GGA-PBE gives Al1 B1 Mg3 S6 (space group Pmn21, #31) a mixing energy relative to Mg3B2S6 and Mg3Al2S6 in the Pnnm structure of 4.163 meV per atom.